First-principles data

As2Se3 (C2/m), P on Se's site, on the 4i site with 3 As neighbours at a mean 2.64 Å by r2SCAN+rVV10 => Bader charge on P for defect charge state q = +1 -0.07 e, Bader charge on P for defect charge state q = -1 -0.34 e
electron-impact cracking of BH(NH<sub>2</sub>)<sub>2</sub> gas to BH(NH<sub>2</sub>)⁺ + NH<sub>2</sub> + 2e⁻ by PBE0-D3(BJ)//ωB97X-D3(BJ) (remark: not checked against measurements) => reaction threshold energy from thermochemistry at 0 K 12.43 eV
bare Ru(0001) slab, reaction EtSH → SEt* + H* (by S-H scission; EtSH = ethanethiol), A = 1.01 nm², P = 10 Pa by transition-state theory on rev-vdW-DF2//r2SCAN+rVV10 (remark: this method missed its lab check on sticking probabilities; with estimated vibrations) => log₁₀ of the net reaction rate per surface site (s⁻¹) at 150 °C, side reactions ignored 4.5, log₁₀ of the net reaction rate per surface site (s⁻¹) at 250 °C, side reactions ignored 4.5, log₁₀ of the net reaction rate per surface site (s⁻¹) at 350 °C, side reactions ignored 4.4, log₁₀ of the net reaction rate per surface site (s⁻¹) at 450 °C, side reactions ignored 4.4
amorphous AlOF, reaction Al(OCH3)2* + F* + Si(CH3)3(OCH3)(g) → Al(OCH3)3* + SiF(CH3)3(g) at a top Al atom (originally bonded to 4 F and 2 O), in a rebuilt form of the surface, 1.39 nm² cell by HSE06-D3(BJ)//r2SCAN+rVV10 (remark: not checked against measurements; one site of one small amorphous model) => reaction energy of ligand uptake -0.23 eV
gaseous Ta(NtBu)Br, name: bromo(tert-butylimido)tantalum by ωB97M-V//ωB97X-D3(BJ) (remark: not checked against measurements; a ground state's spin is unsure; spin-contaminated) => ionization energy without geometry relaxation 7.15 eV, adiabatic ionization energy 6.93 eV, vertical electron affinity 1.41 eV, adiabatic electron affinity (AEA) 1.83 eV
CH<sub>3</sub>CH<sub>2</sub>OH* dissociation to CH<sub>2</sub>CH<sub>2</sub>OH* + H* on Cl/Rh(111) with 6.0 Cl atoms/nm², 1.01 nm² of surface per periodic cell by r2SCAN+rVV10//rev-vdW-DF2 (remark: not checked against measurements; the slab's lower magnetic state isn't used) => reaction energy relative to isolated adsorbed species, without coadsorbate interactions 0.28 eV
beta-silicon nitride, La at the Si position, q = -1, La relaxed off-site to a vacancy–interstitial-like geometry, no electron–phonon scattering, isotropic average by r2SCAN + T-matrix and Boltzmann transport (remark: this method missed its lab check on dopants that give free carriers; the defect's scattering is probably a little low; this method makes the pure crystal's conductivity far too high; a defect's relative effect may be much too large) => concentration of defects at which the phonon thermal conductivity at 300 K falls by 10% 2.1e+18 cm^-3, concentration of defects at which the phonon thermal conductivity at 300 K falls by 50% 2.7e+19 cm^-3
SiF<sub>3</sub> adsorbate on CoSi<sub>2</sub>(111), Si-terminated by RPBE//rev-vdW-DF2 (remark: the same calculation in rev-vdW-DF2 missed its lab check) => energy of formation from HF(g), SiH<sub>4</sub>(g) and H<sub>2</sub>(g) -3.85 eV
amorphous SiO2 with one OH group to six Si (modelled as Si36O75H6), reaction Si-O + HCl → Si-Cl + H-O of one molecule with one Si-O bond, at one 1.59 Å bond picked as typical, with the attacked Si bonded to 4 O, and the leaving O to 2 Si at an angle of 172° to the bond by rev-vdW-DF2 on r2SCAN+rVV10 geometries (remark: barely checked against measurements; the glass is a bond-switching model; probably about 0.2 eV too low, to judge by coupled cluster on molecules; the attacked bond doesn't fully break) => saddle-point energy (isolated molecule + pristine glass taken as zero) 1.51 eV, transition-state energy above the molecule's lowest state beside the bond 1.35 eV
neutral Te atom interacting with a neutral Ba atom in vacuum, state: lowest found, energy reference: free atoms by scalar-relativistic Hartree-Fock (remark: not checked against measurements) => V(r = 2.4 Å) 0.821 eV, V(r = 2.6 Å) -0.949 eV
the gas-phase ion-pair formation e⁻ + SnFI2 → SnFI⁺ + I⁻ + e⁻ by PBE0-D3(BJ)//ωB97X-D3(BJ) (remark: not checked against measurements) => reaction threshold energy from thermochemistry at 0 K 7.18 eV
non-crystalline In–Ga–Zn oxide with [In]:[Ga]:[Zn] = 2:1:2, O atom (bonded to 2 In and 2 Zn at 1.91 to 2.26 Å), pristine structure from quench run 3 by HSE06 on r2SCAN geometries (remark: such values missed their lab check; a learned potential made the glass) => ¹⁷O C_Q 2.46 MHz